DFT results

At the r2SCAN on HSE06 geometries level, Sn_Al in α-Al2O3 (R-3c) (charge 0, spin 1/2, about C3 symmetry, nucleus: O with 3 Al at 1.85 to 1.97 Å and 1 Sn at 2.21 Å, 2.21 Å from the atom with the most spin, mean of 3 alike) (remark: this charge is never the stable one; in a test radical the isotropic part was over 25% off the all-electron value) shows an isotropic part of the ¹⁷O hyperfine tensor of -32.3 MHz and a ¹⁷O anisotropic HFCC A_aniso (A∥ = A_iso + 2A_aniso) of -5.37 MHz.